First-principles data

EtSH adsorbed on hydroxylated monoclinic HfO2(-111), with 2.3 terminal OH and 2.3 bridging OH per nm², coverage 0.76 per nm², intact | RPA+rSE@PBEsol//r2SCAN+rVV10 (remark: not checked against measurements) | E_slab+ads − E_slab − E_ads,free: -1.12 eV
dissociative electron ionisation of an isolated AlCl3(CO) molecule into AlCl2(CO)⁺, atomic chlorine and 2 outgoing electrons | r2SCAN-D4//ωB97X-D3(BJ) (remark: not checked against measurements) | thermodynamic energy threshold E_thr at 0 K: 12.13 eV
reversible dissociation of C2H5NO2(aq) to C2H4NO2⁻(aq) and H⁺(aq), ligand, in any protonation state: glycinate | ωB97M-V/C-PCM//B3LYP-D4 with no outer waters and a literature proton hydration energy (remark: the same calculation in ωB97M-V/SMD missed its lab check) | acidity constant pK_a at 25 °C: 9.6
C-for-O substitution in the TaN(001)/a-Al2O3/TaN(001) stack (excess O: 4.8 nm⁻²), d = 2.1 Å from the electrode's outermost plane, interface 1, 2 Al + 1 Ta coordination, 8.0×10¹³ cm^-2 | DFT-HSE06 (remark: one site in one model; only its sign was checked against measurements) | change in n-type Schottky barrier height, ΔSBH_n (positive with rising EWF): 0.16 eV
the first transition state in the aqueous cleavage of the Si-Si bond of Si(SiH3)2(OH)-SiH3 (a cluster model of silicon) by F⁻ with NH4⁺, 3 further explicit waters, etchant at 1 mol/L, its parts already together, associative path; at this point: Si-F forms | ωB97M-V/SMD//B3LYP-D4 | Si-Si Wiberg bond order (bond to the leaving group): 0.89 | intrinsic atomic orbital partial charge on the central silicon atom: 0.63 e | q_IAO(leaving Si): 0.26 e | Si-F WBO (bond being formed): 0.17
threefold-coordinated Si atom bonded to two Si and one O, close to the SiO2/Si(001) interface, 1.2 Å into the Si from interface 1, total charge 0, reaction: Si• + H2 → Si-H + H | HISS (remark: one path at one site in one model; the released atom ends up bonded, not free; the same calculation in HSE06 missed its lab check) | barrier for the forward reaction: 0.91 eV | reverse activation energy: 1.42 eV | energy change of the reaction (products minus reactants): -0.51 eV
gaseous InCp, name: (cyclopentadienyl)indium | binary-encounter-Bethe (BEB) theory on Hartree-Fock orbitals with an ωB97M-V threshold (remark: not checked against measurements) | maximum total electron-impact ionization cross section: 15.4 Å² | energy of the electron-impact ionisation cross-section maximum: 70 eV
gas-phase NH2⁺ formation via e⁻ + NbO(NH2)3 → NbO(NH2)2 + NH2⁺ + 2e⁻ | r2SCAN-D4//ωB97X-D3(BJ) (remark: not checked against measurements; a structure keeps a stray imaginary mode) | thermodynamic energy threshold E_thr at 0 K: 14.98 eV
gas-phase dissociation MoCl5(SMe) → MoCl5 + SMe | r2SCAN-D4//ωB97X-D3(BJ) (remark: not checked against measurements) | 0 K bond dissociation energy: 0.83 eV
monocation [Fe(C4H5NO4)(H2O)3]⁺ in water solution, octahedral, sextet, ligand bound by 1 amine N and 2 carboxyl O; ligand, in any protonation state: iminodiacetate | B3LYP-D4/C-PCM with no outer waters | d(O–H) of the most positively charged hydrogen: 0.973 Å | vibrational zero-point energy: 460.2 kJ/mol | CN(Fe): 6
Mo (Im-3m), B on Mo's site | DFT-PBEsol (remark: not checked against measurements) | relative formation energy of B (most stable site = 0): 0.22 eV
SiCl3I adsorbed on the Ni/Si-terminated NiSi(111) surface | optB88-vdW//rev-vdW-DF2 (remark: the same calculation in rev-vdW-DF2 missed its lab check on binding energies) | Gibbs free energy change on adsorption (harmonic) at 200 °C and 10 Pa: 0.61 eV | Gibbs free energy change on adsorption (harmonic) at 300 °C and 10 Pa: 0.86 eV | Gibbs free energy change on adsorption (harmonic) at 400 °C and 10 Pa: 1.11 eV
α-quartz SiO2 (P3_221, #154), Ga substitutional on Si adjacent to a C substitutional on O, q = -1, S = 1, approximate C1 symmetry | PBEsol on HSE06 geometries (remark: such values missed their lab check; not corrected for spin contamination) | spin-spin contribution to the zero-field splitting D: 21137 MHz | unsigned ZFS E value (electron spin dipolar term only): 268 MHz
monoclinic ZrO2 (P2_1/c, #14), Ti substitutional on Zr, charge +1, spin 1/2, about C1 symmetry, nucleus: Ti with 7 O at 1.86 to 2.29 Å, part of the defect, 2.07 Å from the atom with the most spin | PBEsol on HSE06 geometries (remark: a lower, rearranged state exists) | Voronoi spin population of the atom: -0.027 electrons
bare TiSi2 (C54) (001), reaction [C6H5N]H* + Hf(NMe2)4 → [C6H5N]Hf(NMe2)3* + HNMe2 (Hf(NMe2)4 = tetrakis(dimethylamido)hafnium) at a full inhibitor layer of aniline (bound by aniline → C6H6N* + H*; 4.5 per nm²), less one molecule per cell,, lateral cell area 1.57 nm², under 10 Pa of gas | transition-state theory on rev-vdW-DF2//r2SCAN+rVV10 (remark: not checked against measurements; other bonds change too; the slab has a lower form; with estimated vibrations) | log10 of the reactive sticking coefficient at 250 °C: -20.5
a-Ta2O5 slab with 4.7 surface OH per nm², reaction O-H* + HfCl4 → O-HfCl3* + HCl, lateral cell area 1.27 nm², under 10 Pa of gas | transition-state theory on rev-vdW-DF2//r2SCAN+rVV10 (remark: not checked against measurements; one patch of a glass that a learned potential made; other bonds change too; the slab has a lower form; with estimated vibrations) | Arrhenius-form activation energy for release of the gaseous product from the surface at 250 °C: 0.28 eV | log10 k_des (k_des in s⁻¹) for the gaseous product at 250 °C: 12.8
gaseous MoCp2F, name: bis(cyclopentadienyl)fluoromolybdenum | ωB97M-V//ωB97X-D3(BJ) (remark: spin-contaminated) | Mo 4d character of the vertically ionized orbital: 68 % | C 2p character of the vertically ionized orbital: 22 % | F 2p character of the vertically ionized orbital: 8 % | root-mean-square radius of the orbital emptied on vertical ionisation: 1.6 Å
clean Si(100)-p(2×2) with buckled dimers, C atom (bonded to 3 H and C) of intact adsorbed BuSH, 0.85 nm⁻² coverage | HSE06 ΔSCF on r2SCAN+rVV10 geometries (remark: not checked against measurements) | core-level C 1s binding-energy shift (relative to C bonded to 3 H and C in gaseous BuSH): -0.87 eV
Sr7Au3 (P63mc), r2SCAN structure | r2SCAN + Boltzmann transport with a constant mean free path (remark: this method missed its lab check; the bands' parts of the mean Hall coefficient nearly cancel, so unequal scattering could change even its sign) | apparent carrier density 1/(e·abs(⟨RH⟩)) at 295 K: 2.13 ×10²² cm⁻³ | Hall mobility per nanometre of carrier mean free path (T = 295 K): 0.735 cm² V⁻¹ s⁻¹
oxygen vacancy near the a-SiO2/a-InGaZnO4 interface, 3.1 Å into the amorphous InGaZnO4 from interface 2, total charge 0, reaction: the O vacancy + H2 → 2 H on its cations | DFT-HSE06 (remark: one path at one site in one model; an end point may not be fully relaxed; the path dips below its start; the reactants have a lower arrangement; not checked against measurements) | initial-state energy relative to the isolated neutral site and gas-phase H2: 1.27 eV
α-quartz GeO2 (P3_121, #152), oxygen divacancy, charge -1, spin 1/2, about C2 symmetry, nucleus: O with 2 Ge at 1.72 to 1.82 Å, 3.78 Å from the atom with the most spin, mean of 2 alike | DD-PBE0 on HSE06 geometries | a_iso(¹⁷O): -35.0 MHz | ¹⁷O axial hyperfine parameter b with A∥ = a + 2b: -3.93 MHz | electric quadrupole interaction constant eQV_zz/h of O-17: -7.91 MHz | Voronoi spin population of the atom: 0.024 electrons
amorphous Al2O3 with 7.2 OH per nm², reaction O-[C3H9Si]* + Mo(NtBu)2(NMe2)2 → O-Mo(NtBu)2(NMe2)* + [C3H9Si]NMe2 (Mo(NtBu)2(NMe2)2 = bis(tert-butylimido)bis(dimethylamido)molybdenum) at a full inhibitor layer of (dimethylamino)trimethylsilane (bound by SiMe3(NMe2) + H* → SiC3H9* + C2H7N; 2.7 per nm²), 1.11 nm² cell | HSE06-D3(BJ)//r2SCAN+rVV10 (remark: not checked against measurements; one patch of a glass that a learned potential made; the slab has a lower form) | energy of the transition state with respect to the separated reactants: 1.42 eV | final-state energy with products adsorbed, relative to reactants at infinite separation: 0.57 eV | ΔE, separated reactants → separated products: 0.81 eV
Co(CH3CH(CH2)NC(CH3)NCH(CH3)CH3)(iPr-amd) adsorbed on Co/Si-terminated CoSi(100), iPr-amd: N,N'-diisopropylacetamidinate | optB88-vdW//rev-vdW-DF2 (remark: the same calculation in rev-vdW-DF2 missed its lab check) | reaction energy to form it from solid cobalt and gaseous CH4, NH3 and H2: 10.55 eV
dissociation of adsorbed CH3CH2CH2 into CH3CHCH2* and H* on Si-terminated t-WSi2(112) (tetragonal) | rev-vdW-DF2 (remark: the barrier may be too low, as DFT didn't follow the whole path) | C-H bond length in the transition state (breaking bond): 2.02 Å | absolute value of the transition-state imaginary frequency, frozen slab: 375 1/cm | net atomic Bader charges summed over the adsorbate in the transition state: -0.70 e | E_ZPE(TS) − E_ZPE(IS): -0.19 eV